Computed values

DFT-HSE06 run on calcium cadmium arsenide (Ca2CdAs2) (Cmc21), (110)-oriented surface, 12.4 Å film finished: mean distance to the nearest neighbour = 2.750 Å, distance between the film's outermost nuclei = 11.76 Å, shortest distance between two atoms = 2.588 Å